| crystal | symmetry | case | theory | remark | result |
|---|---|---|---|---|---|
| amorphous SiO2 with 4.1 OH per nm² | - | Cl atom (in Cl2Mo; bonded to Mo; Cl-Mo 2.27 Å) of the adsorbed product of the step O-H* + (O)2MoCl3* → (O)3MoCl2* + HCl (earlier: MoCl5 binds at O-H and loses Cl as HCl, then the grafted group loses Cl as HCl to another O-H), coverage 0.69 per nm² | r2SCAN on r2SCAN+rVV10 geometries | one small patch, and a learned potential made the glass; the surface is metastable, as it has a lower form; the product may have lower forms | Bader charge of Cl (ground state) -0.46 e; Bader charge of Cl (with the core hole, counting its charge) 0.12 e; adsorbate's gain of Bader electrons with the core hole (which overstates the charge transfer) 0.35 |
| hydroxylated hexagonal La2O3(0001), with 10.0 OH per nm² | - | Cl atom (bonded to La of the surface; accepting 4 H bonds from O; one of 2 alike) of reacted SiH2Cl2 (split into SiH2 (on O) and 2 × Cl (on La)), coverage 0.83 per nm² | r2SCAN on r2SCAN+rVV10 geometries | one of several forms of this termination; the surface is metastable, as it has a lower form; other products may be lower; a little less sure, as it converged slowly | Bader charge of Cl (with the core hole, counting its charge) 0.03 e; adsorbate's gain of Bader electrons with the core hole (which overstates the charge transfer) 0.19 |
| ZnS | F-43m | Cl on S's site at the intrinsic stacking fault on (111), charge +1 | DFT-r2SCAN | - | Bader charge of Cl (on the site nearest the fault plane) -0.67 e; distance from Cl to its nearest atom (on the site nearest the fault plane) 2.568 Å; Bader charge of Cl (far from the fault) -0.66 e; distance from Cl to its nearest atom (far from the fault) 2.566 Å |
| Si-terminated bare CoSi$_{2}$(111) surface (outermost trilayer Si-Co-Si) | - | Cl atom (bonded to Si and Co of the surface) of reacted GaCl3 (split into Cl2Ga (on Co and Si) and Cl (on Co and Si)), 0.91 nm⁻² coverage | r2SCAN on r2SCAN+rVV10 geometries | other products may be lower | Bader charge of Cl (ground state) -0.67 e; Bader charge of Cl (with the core hole, counting its charge) -0.09 e; adsorbate's gain of Bader electrons with the core hole (which overstates the charge transfer) 0.48 |
| bare Ta(110) slab | - | Cl atom (in ClH2Si; bonded to Si) of the adsorbed product of the step SiH2Cl2 → SiH2Cl* + Cl*, 0.81 nm⁻² coverage | r2SCAN on r2SCAN+rVV10 geometries | the product may have lower forms | Bader charge of Cl (ground state) -0.75 e; Bader charge of Cl (with the core hole, counting its charge) -0.06 e; adsorbate's gain of Bader electrons with the core hole (which overstates the charge transfer) 0.70 |